Computed values

Calculations on amorphous As17Sb11Se29Te43 with r2SCAN with HSE06's shift (remark: a learned potential made the glass) yield a real part of the refractive index at 1550 nm of 4.202. Calculations on amorphous Te₀.₄₂Sb₀.₂₅Ge₀.₂₃Se₀.₁ with r2SCAN with HSE06's shift (remark: a learned potential made the glass) yield a real part of the refractive index at 1550 nm of 4.927. Calculations on amorphous Se₀.₈₆Ge₀.₁₄ with r2SCAN with HSE06's shift (remark: a learned potential made the glass) yield a real part of the refractive index at 1550 nm of 2.527. Calculations on amorphous Te-Ga-Ge (30 at.% Ga and 10 at.% Ge, balance Te) with r2SCAN with HSE06's shift (remark: a learned potential made the glass) yield a real part of the refractive index at 1550 nm of 3.902.